DFT results

Calculations on monoclinic Na₃BSeS₂ (C2/c, monoclinic) with LDA yield an energy relative to the composition-weighted average of Na₃BS₃ and Na₃BSe₃ in their C2/c forms of 3.726 meV atom⁻¹.